Crystal  Symmetry  Functional  Result
monoclinic BiSr6As2I3  C2/m  r2SCAN+rVV10  avg. Bader charge (Sr) 1.44 e; avg. Bader charge (Bi) -1.95 e; avg. Bader charge (As) -2.04 e; avg. Bader charge (I) -0.87 e
hexagonal Nb3PTe3  P6_3/m  r²SCAN  avg. Bader charge (Nb) 1.14 e; avg. Bader charge (P) -1.38 e; avg. Bader charge (Te) -0.68 e
hexagonal GaPdHf  P-62c  r²SCAN  avg. Bader charge (Hf) 1.70 e; avg. Bader charge (Pd) -1.50 e; avg. Bader charge (Ga) -0.20 e
La6PtCl11  C2/m  r2SCAN+rVV10  avg. Bader charge (La) 1.82 e; avg. Bader charge (Pt) -2.46 e; avg. Bader charge (Cl) -0.77 e
orthorhombic ordered Cd0.5Zn0.5O  Pmn2_1  r²SCAN  avg. Bader charge (Cd) 1.20 e; avg. Bader charge (Zn) 1.27 e; avg. Bader charge (O) -1.24 e
orthorhombic C4H12Si  Pnma  r2SCAN+rVV10  avg. Bader charge (Si) 2.93 e; avg. Bader charge (C) -0.78 e; avg. Bader charge (H) 0.02 e
orthorhombic GaZnHf  Imma  r²SCAN  avg. Bader charge (Hf) 1.09 e; avg. Bader charge (Zn) -0.45 e; avg. Bader charge (Ga) -0.64 e
monoclinic CuY2Si2  C2/m  r²SCAN  avg. Bader charge (Y) 1.55 e; avg. Bader charge (Cu) -0.53 e; avg. Bader charge (Si) -1.28 e
orthorhombic K2AlSO4F3  Pbcn  r²SCAN  avg. Bader charge (K) 0.91 e; avg. Bader charge (Al) 2.63 e; avg. Bader charge (S) 4.09 e; avg. Bader charge (O) -1.47 e; avg. Bader charge (F) -0.89 e
V3Cr2Ga3  Imm2  r²SCAN  avg. Bader charge (V) 0.65 e; avg. Bader charge (Cr) 0.08 e; avg. Bader charge (Ga) -0.70 e
tetragonal Au2AgSr5  I4/mcm  r²SCAN  avg. Bader charge (Sr) 1.18 e; avg. Bader charge (Ag) -2.13 e; avg. Bader charge (Au) -1.80 e
YTe  P-6m2  r2SCAN+rVV10  avg. Bader charge (Y) 1.50 e; avg. Bader charge (Te) -1.50 e
monoclinic KCeN4H8  C2/c  r²SCAN  avg. Bader charge (K) 0.84 e; avg. Bader charge (Ce) 2.10 e; avg. Bader charge (N) -1.37 e; avg. Bader charge (H) 0.32 e
tetragonal Cu2Mg3  P4/mbm  r²SCAN  avg. Bader charge (Mg) 1.44 e; avg. Bader charge (Cu) -2.16 e
Ba2MgNpO6  Fm-3m  r2SCAN+U  avg. Bader charge (Ba) 1.59 e; avg. Bader charge (Mg) 1.76 e; avg. Bader charge (Np) 2.74 e; avg. Bader charge (O) -1.28 e
monoclinic La6Sb3Se2S  C2/m  r2SCAN+rVV10  avg. Bader charge (La) 1.58 e; avg. Bader charge (Sb) -1.67 e; avg. Bader charge (Se) -1.46 e; avg. Bader charge (S) -1.54 e
orthorhombic Ba6Sb3O  Cmc2_1  r2SCAN+rVV10  avg. Bader charge (Ba) 1.25 e; avg. Bader charge (Sb) -2.01 e; avg. Bader charge (O) -1.48 e
triclinic C14H16FN5O3  P-1  r2SCAN+rVV10  avg. Bader charge (C) 0.40 e; avg. Bader charge (H) 0.21 e; avg. Bader charge (O) -1.22 e; avg. Bader charge (N) -0.92 e; avg. Bader charge (F) -0.70 e
triclinic C6H11Cl2N3O10  P-1  r2SCAN+rVV10  avg. Bader charge (C) 0.45 e; avg. Bader charge (H) 0.41 e; avg. Bader charge (O) -1.08 e; avg. Bader charge (N) -1.02 e; avg. Bader charge (Cl) 3.31 e
Cs3Mn2I8  R-3m  r2SCAN+U+rVV10  avg. Bader charge (Cs) 0.84 e; avg. Bader charge (Mn) 1.16 e; avg. Bader charge (I) -0.61 e
monoclinic KGeVTe3  P2_1/m  r2SCAN+rVV10  avg. Bader charge (K) 0.80 e; avg. Bader charge (Ge) 0.27 e; avg. Bader charge (V) 1.18 e; avg. Bader charge (Te) -0.75 e
CsCl-type HgLi  -  r²SCAN  avg. Bader charge (Li) 0.87 e; avg. Bader charge (Hg) -0.87 e
monoclinic Ir4AgS8  C2/m  r²SCAN  avg. Bader charge (Ag) 0.44 e; avg. Bader charge (Ir) 0.60 e; avg. Bader charge (S) -0.35 e
orthorhombic Hf3C2  Fddd  r²SCAN  avg. Bader charge (Hf) 1.51 e; avg. Bader charge (C) -2.27 e
trigonal SnPd6Y2  P-3m1  r²SCAN  avg. Bader charge (Y) 1.81 e; avg. Bader charge (Pd) -0.68 e; avg. Bader charge (Sn) 0.47 e
monoclinic Y5FrTe8  C2/m  r2SCAN+rVV10  avg. Bader charge (Fr) 0.82 e; avg. Bader charge (Y) 1.85 e; avg. Bader charge (Te) -1.26 e
Ba8Rh3RuO16  I4/mmm  r²SCAN  avg. Bader charge (Ba) 1.55 e; avg. Bader charge (Rh) 1.52 e; avg. Bader charge (Ru) 2.00 e; avg. Bader charge (O) -1.18 e
SrPdAuGa2  I-4m2  r²SCAN  avg. Bader charge (Sr) 1.44 e; avg. Bader charge (Pd) -0.72 e; avg. Bader charge (Au) -1.00 e; avg. Bader charge (Ga) 0.14 e
tetragonal Bi2Sr4O  I4/mmm  r2SCAN+rVV10  avg. Bader charge (Sr) 1.40 e; avg. Bader charge (Bi) -2.02 e; avg. Bader charge (O) -1.55 e
rhombohedral MnCe3Tl4Se8  R-3m  r2SCAN+rVV10  avg. Bader charge (Tl) 0.56 e; avg. Bader charge (Ce) 1.82 e; avg. Bader charge (Mn) 1.20 e; avg. Bader charge (Se) -1.11 e
RbTlCdSe2  C2/m  r2SCAN+rVV10  avg. Bader charge (Rb) 0.80 e; avg. Bader charge (Tl) 0.40 e; avg. Bader charge (Cd) 0.76 e; avg. Bader charge (Se) -0.98 e
monoclinic Sn5Ni2La4  C2/m  r²SCAN  avg. Bader charge (La) 1.36 e; avg. Bader charge (Ni) -0.60 e; avg. Bader charge (Sn) -0.84 e